Calculated properties

Formula; Space group; System; Theory; Remark; Result
wurtzite GaN; P63mc; Cd on Ga's site next to interstitial Li, charge +1, spin 1/2, about Cs symmetry, nucleus: Ga with 4 N at 1.94 to 1.95 Å, 3.49 Å from the atom with the most spin; r²SCAN on HSE06 geometries; "the isotropic part lacks core polarization; in a test radical the isotropic part was over 25% off the all-electron value"; "isotropic hf interaction constant a of ⁶⁹Ga -23.5 MHz; ⁶⁹Ga anisotropic hyperfine parameter b (A∥ = a + 2b) 0.66 MHz"
180°-twisted heterobilayer of MgBr2 atop SnSe2 with the stacking sequence AbC AcB; -; stacking order: bottom → top, anions: uppercase, in-plane lattices: strained to match; optB86b-vdW; not checked against measurements; "Ev vs. top-surface vacuum level -5.964 eV; E_CBM − E_vac (top side) -5.235 eV"
CuAl2; I4/mcm; free-standing 3.11 nm thick (110) film, 29 atomic layers, both faces Al-terminated and cut 1.35 Å above the next Al layer, with 4.9 F atoms/nm² adsorbed in an ordered layer on the top face, 300 K, current along [001], by projection on atomic spheres; r2SCAN; -; "relative contribution of atomic layer 18 from the top (aluminum) to the ballistic conductance 1.7 %; relative contribution of atomic layer 19 from the top (copper) to the ballistic conductance 8.2 %; relative contribution of atomic layer 20 from the top (aluminum) to the ballistic conductance 1.6 %; relative contribution of atomic layer 21 from the top (aluminum) to the ballistic conductance 3.3 %; relative contribution of atomic layer 22 from the top (aluminum) to the ballistic conductance 1.6 %; relative contribution of atomic layer 23 from the top (copper) to the ballistic conductance 8.0 %"
4H-silicon carbide; P63mc; interstitial ruthenium atom, spin-polarized, total moment 1 μB at charge state +1 and 0 μB at charge state 0, not the lowest-energy structure but a metastable one at charge state 0; HSE06; "one charge is never the lowest (negative U); a lower electronic state was found; such values missed their lab check"; photoluminescence linewidth at 0 K for recombination of a valence-band hole with the defect in charge state 0 0.36 eV
gaseous Se(SiH3)2; -; name: bis(silyl)selenium; G0W0@ωB97X-D3(BJ)//ωB97X-D3(BJ); -; "ionization energy of occupied level 1, counted from the highest, degenerate levels grouped 9.3 eV; ionization energy of occupied level 2, counted from the highest, degenerate levels grouped 11.0 eV; ionization energy of occupied level 3, counted from the highest, degenerate levels grouped 11.5 eV; ionization energy of occupied level 4, counted from the highest, degenerate levels grouped 12.8 eV; ionization energy of occupied level 5, counted from the highest, degenerate levels grouped 13.4 eV; ionization energy of occupied level 6, counted from the highest, degenerate levels grouped 17.6 eV"
La,Cl-codoped polar orthorhombic Hf0.5Zr0.5O2 (Pca2₁) with La on 6.25% of cation sites and Cl on 3.12% of anion sites; -; zero pressure, single Hf15Zr15La2O62Cl2 SQS realization, uniform (no nucleation or domain walls) switching through the tetragonal phase; r²SCAN+rVV10; the tetragonal structure is distorted; "transition-state cell volume normalised by the number of cation sites 35.72 Å3; computed Eg (at the transition state) 4.27 eV"
non-crystalline In–Ga–Zn oxide with [In]:[Ga]:[Zn] = 1:1:4; -; "Ga atom (bonded to 4 O; 3.72 Å from the defect) at an O vacancy holding one H (charge +1; as H on metal; the missing O was bonded to 1 Ga and 2 Zn; nearest metals Ga at 1.8 Å, Zn at 2.1 Å, Zn at 2.8 Å, Zn at 3.2 Å and Zn at 3.3 Å)"; LAK on r²SCAN geometries; "such values missed their lab check; a learned potential made the glass"; ⁷¹Ga C_Q 19.9 MHz
alpha-quartz SiO2; P3221; Ga on Si's site next to interstitial Na, charge +1, spin 1/2, about C1 symmetry, nucleus: Si with 4 O at 1.60 to 1.62 Å, 3.68 Å from the atom with the most spin; DD-PBE0 on HSE06 geometries; HSE06, which gave the structure, may spread the hole too far; Voronoi spin population of the atom 0.000 electrons